We ran r²SCAN+rVV10 on ScY2AlO6 [P-6m2] (remark: without LO-TO splitting) and found that its top zone-centre optical mode is 853 cm-1.